Simulation summary

Compound	System	Functional	Remark	Interlayer relaxation between cation layers 7 and 8 relative to the bulk (numbered from the positive polar surface) [%]
unsupported (011) nanosheet comprising 8 cationic layers of orthorhombic Pca21-ZrO<sub>2</sub>	polar axis ∥ c, 1 (O → 2 F)/38 Å² on each face, +/− faces defined by as-cut P	r2SCAN+rVV10	not checked against measurements; the film left that phase as it relaxed, and what it became depends on the search	-17.0
unsupported (011) nanosheet comprising 8 cationic layers of orthorhombic Pca21-HfO<sub>2</sub>	clean slab at +1.5% equibiaxial strain, polar axis along [001]	r2SCAN+rVV10	this method missed its lab check; it may have no barrier to the lower form; only metastable	-20.3
unsupported (101) nanosheet comprising 8 cationic layers of orthorhombic Pca21-Hf<sub>0.5</sub>Zr<sub>0.5</sub>O<sub>2</sub>	polar axis: c, ordering: alternate Hf/Zr planes, positive-face adsorbate: F⁻, negative-face adsorbate: H⁺, coverage: 1 of each per 37 Å² cell	r2SCAN+rVV10	not checked against measurements	-10.3